First-principles data

* Ca$_3$HgPt$_8$ (01$\bar{1}$5) surface (R3m): r²SCAN+rVV10 surface energy per unit area 1.66 J m-2
* AlGe$_3$La$_2$ (Imm2): r²SCAN B$_0$ 70 GPa
* Ca$_2$O$_8$Sn$_3$ (R$\bar{3}$m): HSE06 theoretical energy gap 4.20 eV
* Gd$_3$MgO (Pm$\bar{3}$m): HSE06 theoretical energy gap 0.00 eV
* ZrCo2Si2 (I4/mmm): r²SCAN ρ 6.64 g/cc, E$_{hull}$ (compound itself excluded from the hull) -51 meV per atom, cohesive energy of the solid 5.63 eV per atom, DOS at the Fermi level 0.41 per eV per atom
* CdN$_2$Si (Pna2$_1$): HSEsol net magnetic moment μ 0.00 μB/atom
* OsSb (P63/mmc): r²SCAN theoretical energy gap 0.00 eV
* Sr2CeO4 (Pbam), (111) surface: r²SCAN surface energy per unit area 0.90 J m-2
* O$_4$RhTa (I4$_1$md): r²SCAN theoretical energy gap 1.34 eV
* BaO$_{16}$Ta$_6$ (001) surface (Amm2): r²SCAN (remark: may be polar) surface energy per unit area 1.17 J m-2
* gamma-orthorhombic B, substitutional nickel: the study of a defect in HSE06 (with r²SCAN's lattice and size correction) donor level below the CBM (HSE06) 1.09 eV, E$_A$ − E$_{VBM}$ of the defect (HSE06) 1.65 eV, HSE06 depth of the defect's deepest level from the nearer band edge 1.09 eV
* Ag$_3$BiTe$_4$ (40$\bar{1}$) surface (C2/m): r²SCAN+rVV10 work function 4.21 eV
* BeGe$_2$HgP$_4$ (I$\bar{4}$): r²SCAN formation energy -0.14 eV per atom
* InPd$_3$Zr$_8$ (P4/mmm): r²SCAN shear modulus G 43 GPa, modulus of elasticity 115 GPa
* IrNTi$_3$ (Cmcm): PBEsol shear modulus G 109 GPa, modulus of elasticity 280 GPa
* BaBr$_6$Sn$_2$ (0001) surface (P$\bar{3}$1m): r²SCAN+rVV10 semilocal electron affinity χ = E$_{vac}$ − E$_C$ 2.40 eV, semilocal ionization energy 5.26 eV
* Mg32Si15C (Im-3m): r²SCANh cell volume per atom 20.6 A^3/atom
* G-phase Co$_{16}$Ge$_7$Ta$_6$: r²SCAN shear modulus G 117 GPa, modulus of elasticity 299 GPa
* AuCd$_3$Pd$_4$ (001) surface (Pmmm): the study of adsorption in the RPA (on RPBE's orbitals and structures) RPA energy of H at the top site relative to its most stable non-top site 0.23 eV
* AlAsO$_3$ (R$\bar{3}$): r²SCAN shear modulus G 31 GPa, modulus of elasticity 74 GPa
* N$_8$ReTi$_{15}$ (Imm2): r²SCAN cell volume per atom 12.2 A^3/atom
* Bi$_6$O$_{18}$Ti$_3$W (P1): r²SCAN net magnetic moment μ 0.00 μB/atom
* Mg2HgCdTe4 (I-42m): r²SCAN+rVV10 ρ 5.30 g/cc, E$_{hull}$ (compound itself excluded from the hull) 8 meV per atom, cohesive energy of the solid 2.62 eV per atom
* O$_6$Sn$_3$W (C2/c): r²SCAN optical dielectric constant calculated with r2SCAN 5.04
* RbC4O4N3H2 (P21/c): r²SCAN ρ 2.40 g/cc, E$_{hull}$ (compound itself excluded from the hull) 179 meV per atom, cohesive energy of the solid 5.11 eV per atom
* AsGa$_8$Sb$_7$ (F$\bar{4}$3m): HSE06 theoretical energy gap 0.32 eV
* La$_2$O$_5$Re (I4/m): r²SCAN ρ 7.49 g/cc, E$_{hull}$ (compound itself excluded from the hull) -48 meV per atom, cohesive energy of the solid 6.77 eV per atom
* CuTi$_3$ (P4/mmm): r²SCAN B$_0$ 126 GPa
* LiPmSb$_2$ (P4/nmm): r²SCAN+rVV10 contribution of {001} to the surface area of the equilibrium crystal shape (ECS) 6 %
* Al$_4$Ca$_{12}$Fe$_3$O$_{48}$SbSi$_4$Zr$_8$ (C2): r²SCAN+U ρ 4.14 g/cc, E$_{hull}$ (compound itself excluded from the hull) 25 meV per atom
* O$_7$Sc$_2$Ti$_2$ (Fd$\bar{3}$m): HSE06 theoretical energy gap 3.98 eV
* AlAs$_3$Ca$_3$ (Pnma): r²SCAN theoretical energy gap 1.08 eV